Simulation summary

compound & symmetry & system & functional & result \\
\hline
Hf$_{7}$GaGe$_{15}$AsO$_{48}$ & P1 & - & r²SCAN & theoretical energy gap 3.14 eV \\
Ta$_{4}$AlTe$_{4}$ & Pbam & - & r²SCAN+rVV10 & shear modulus of elasticity 18 GPa; Young's modulus E 45 GPa \\
Dy2Hf2O7 & Fd-3m & - & r²SCAN & incompressibility 187 GPa \\
MnCuS$_{2}$ & Pnma & - & r²SCAN & largest atomic magnetic moment 3.62 μ_B; saturation magnetisation μ_0M_s 0.00 T; modulus of the electron spin polarization P(E$_{F}$) 0.00 %; lowest energy among non-FM spin configurations, referenced to FM -39 meV per magnetic atom \\
GaZr & Cmcm & - & r²SCAN & theoretical energy gap 0.00 eV \\
ZnMg$_{3}$Sb$_{2}$N$_{6}$ & P2$_{1}$ & (100)-oriented surface & r²SCAN+rVV10 & E$_{surf}$ 1.66 J/m^2 \\
Lu$_{3}$SiC & Cmcm & - & r²SCAN & theoretical energy gap 0.00 eV \\
Ba2Ge2BN & Imm2 & - & r²SCAN, for its lowest face & surface formation energy per unit area 0.05 J/m^2; Φ 1.41 eV \\
BaTi6O12 & I4/m & - & r²SCAN+U & theoretical density 4.44 g/cm³; signed distance to the hull of all other phases (positive above) 0 meV/atom \\
Pt$_{3}$Th & P6$_{3}$/mmc & - & r²SCAN & ΔE$_{f}$ -1.14 eV atom⁻¹ \\
Cu9Mg2GaSn4Te16 & P-4 & - & r²SCAN+rVV10 & theoretical density 5.79 g/cm³; cohesive energy 3.32 eV atom⁻¹ \\
RhCu$_{2}$GeSe$_{4}$ & I$\bar{4}$2m & - & HSE & cell volume per atom 22.1 Å³ per atom \\
inverse Heusler GaNiFe$_{2}$ & - & - & r²SCAN & theoretical density 8.52 g/cm³; signed distance to the hull of all other phases (positive above) 28 meV/atom; cohesive energy 4.39 eV atom⁻¹; density of states at the Fermi energy 0.41 per eV per atom \\
Rh$_{2}$SrGe$_{2}$ & I4/mmm & - & r²SCAN & incompressibility 90 GPa \\
Fe$_{7}$Mn$_{3}$Ge$_{6}$ & P$\bar{6}$2m & interstitial H atom & r²SCAN & H–host binding energy for a single guest atom -0.29 eV; relaxation volume Ω$_{rel}$ of an interstitial hydrogen atom -0.2 Å³; H-induced change in net cell magnetic moment (one atom added) -0.84 μ_B; decrease in total magnetic moment on adding one H atom 0.84 μ_B \\
La$_{2}$Ba$_{2}$GeSe$_{3}$ & Pmma & - & r²SCAN+rVV10 & net magnetization 0.00 μB per atom \\